Ge on Al's site in alpha-Al2O3 in R-3c (charge -2, spin 1/2, about C3 symmetry, nucleus: Al with 6 O at 1.78 to 2.00 Å, 4.04 Å from the atom with the most spin, mean of 3 alike) was studied in PBEsol on HSE06 geometries (remark: this charge is never the stable one), where its aluminum-27 nuclear quadrupole coupling eQV_zz/h equals -6.22 MHz and its Voronoi atomic spin population ρ equals 0.001 electrons.

Within r2SCAN on HSE06 geometries, C_{Al} in wurtzite aluminum nitride (charge +2, spin 1/2, about Cs symmetry, nucleus: Al with 4 N at 1.86 to 1.88 Å, 1.88 Å from the atom with the most spin, mean of 2 alike) is found to have an aluminum-27 nuclear quadrupole coupling eQV_zz/h of -3.50 MHz and a Voronoi atomic spin population ρ of -0.002 electrons.